Simulation summary

| Crystal | Symmetry | Case | Theory | Formation energy [eV] |
|---|---|---|---|---|
| rhombohedral PtAgBi₂O₆ | R3, rhombohedral | neutral vacancy on the O sublattice (V_O) (4-fold site), 30-atom cell, from the pure elements | MACE-MPA-0 (machine-learned potential) | 1.85 |